Computed values

crystal, space group, case, method, remark, result
amorphous Ga-Zn oxide (Ga:Zn = 1:5), -, "O atom (neighbours Ga at 1.82 Å (which has 4 O), Zn at 1.94 Å (4 O), Zn at 1.96 Å (4 O)), defect-free, quenched sample 7, 1 eV broadening, energy scale calibrated to ZnO's measured peak", r2SCAN with a full core hole, not checked against measurements; a learned potential made the glass, "O K-edge XAS peak cross-section (1st of 4 peaks) 0.89 Mb; O K-edge XANES peak height (absolute cross section, 2nd of 4 peaks) 1.05 Mb; O K-edge XANES peak cross-section (peak 3 of 4) 0.41 Mb; O K-edge XAS intensity at the top of peak 4 of 4 (as a cross section) 0.38 Mb"
m-HfO2, -, "substitutional La on the Hf site complexed with a F interstitial, charge state -2", r²SCAN, "such values missed their lab check, which had only other elements; the frozen core may make Hf's shifts 10 to 20% too large", "ΔEB(Hf 4f) w.r.t. perfect bulk (initial-state approx., 1 atom, 2.8 Å from defect center) -0.36 eV; ΔEB(Hf 4f) w.r.t. perfect bulk (initial-state approx., 1 atom, 3.2 Å from defect center) -0.21 eV"
monoclinic ZrO2(010) sandwiched between TiN(001) electrodes with an excess of 5.5 O atoms/nm², -, "Ti atom (bonded to 1 O at 1.83 Å, 4 N at 1.95 to 2.23 Å and 1 F at 2.36 Å; bonded to the added F; in the electrode's outer plane) at F on N's site (in the electrode's outer plane) in a stack", r²SCAN, one small model of the interface, Ti Bader charge (ground state) 2.04 e
fragmentation of adsorbed SiH3Cl into adsorbed SiH2Cl and one hydrogen adatom on the Si-terminated (111) face of C54 TiSi2 precovered with bromine at an areal density of 8.8 atoms/nm², -, A = 1.36 nm², r2SCAN+rVV10//rev-vdW-DF2, "the same calculation in rev-vdW-DF2 missed its lab check on clean surfaces' barriers; the surface itself rearranges; the layer rearranges into a lower form than its reference; the layer has a lower arrangement that the search missed; the barrier may be too high, as the path starts above the reactants' lowest state; counts from the reactant's rearranged layer; the top may be too high, as its layer is in a higher form than the reactant's; the search may have missed a lower arrangement of the layer; may include a further rebuilding of the surface; the layer is metastable", activation energy from the adsorbed reactant 2.15 eV
[Au(NO3)2(H2O)2]⁺ in aqueous solution, -, "square planar, singlet, ligand bound by 2 O; ligand, in any protonation state: nitrate", B3LYP-D4/C-PCM with no outer waters, -, harmonic wavenumber of the highest-frequency mode 3709 1/cm
post-reaction complex for the gas-phase ligand metathesis RuF5 + Al(C2H5)3 → Ru(C2H5)F4 + Al(C2H5)2F, -, quartet electronic state, r2SCAN-D4//ωB97X-D3(BJ) (ωB97X-V for some structures), not checked against measurements, enthalpy relative to the separated reactants at 298 K -470.3 kJ mol⁻¹
BN, F-43m, "substitutional C on the B site complexed with a H interstitial, charge state -2", r²SCAN, such values missed their lab check, "initial-state chemical shift of the N 1s binding energy with respect to the defect-free host, averaged over 2 atoms located 1.7 Å from the center of the defect -0.60 eV; ΔEB(N 1s) w.r.t. perfect bulk (initial-state approx., 1 atom, 1.9 Å from defect center) -4.64 eV; ΔEB(N 1s) w.r.t. perfect bulk (initial-state approx., 1 atom, 2.0 Å from defect center) -3.48 eV; ΔEB(N 1s) w.r.t. perfect bulk (initial-state approx., 1 atom, 2.9 Å from defect center) -0.99 eV; N 1s binding energy shift from the defect-free crystal in the initial-state approximation, for one atom 4.0 Å from the defect centre (lower value of 2 site types at this distance) -3.60 eV; initial-state N 1s core-level binding energy shift relative to the pristine crystal, averaged over 2 atoms at 4.0 Å from the defect center (higher value of 2 inequivalent site types at that distance) -1.62 eV"
a-InGaO (In:Ga = 1:1), -, "O atom (bonded to 2 In and 1 Ga; 2.56 Å from the defect) at an O vacancy with one H 3.4 Å away (charge -1; as H on metal; the missing O was bonded to 3 In and 1 Ga; the metals nearest to the vacant site are In at 1.5 Å, In at 2.0 Å, Ga at 2.2 Å, In at 3.3 Å and Ga at 3.6 Å)", LAK on r2SCAN geometries, "such values missed their lab check; a learned potential made the glass; metals trap two of the electrons, and in HSE06 such forms are almost never as stable as charge +1", NQCC C_Q for ¹⁷O -2.85 MHz
non-crystalline In–Ga–Zn oxide with [In]:[Ga]:[Zn] = 1:3:6, -, "O atom (bonded to 1 In and 3 Zn; 2.95 Å from the defect) at an O vacancy (charge +2; the missing O was bonded to 4 Zn; nearest metals Zn at 2.1 Å, Zn at 2.6 Å, Zn at 2.8 Å, Zn at 2.9 Å and Ga at 3.5 Å)", LAK on r2SCAN geometries, such values missed their lab check; a learned potential made the glass, NQCC C_Q for ¹⁷O -2.28 MHz
"zinc-blende ZnS(110) at 1 ML H2S (one per top Zn), a third of it split into SH and H", -, "surface Zn atom (bonded to 3 S, and to Cl of the adsorbate; 2.0 Å below the adsorbate-free surface's top heavy atom) beside reacted HCl (split into Cl (on Zn) and H (on S)), coverage 0.82 × 10¹⁴ cm⁻²", r2SCAN ΔSCF on r2SCAN+rVV10 geometries, "its lab check passed, but had no case like this; the surface is metastable, as it has a lower form; its calibration, in a metal, may not carry over; other products may be lower", "Zn 2p3/2 BE (vs. E_vac of the adsorbate-free surface, one-point calibration to experiment) 1026.36 eV"
"fluorinated anatase TiO2(001), with 4.7 terminal F per nm²", -, "etch step HF(g) → F (on 1 Ti) + H (on 1 O), with the surface's Ti-F formed (HF splitting its H-F bond, starting over Ti and O), 1.28 nm² cell", RPBE//r2SCAN+rVV10, not checked against measurements, "Ea from the adsorbed state 0.29 eV; relative energy of the transition state, with the separated reactants as zero 0.38 eV; reverse activation barrier, Ea,rev 0.45 eV; max_(i<j) (Ej − Ei) along the reaction path 0.38 eV"
arsenic diffusion along the Σ5 (210)[001] symmetric tilt grain boundary in fcc rhodium, -, -, RPBE, the same calculation in r2SCAN missed its lab check, "diffusion activation energy along [001], including any defect formation 1.42 eV; diffusion activation energy along [1-20], including any defect formation 1.96 eV; activation energy in the easiest direction minus the bulk value -1.12 eV; lowest grain-boundary diffusion activation energy relative to bulk, including the segregation energy -2.29 eV"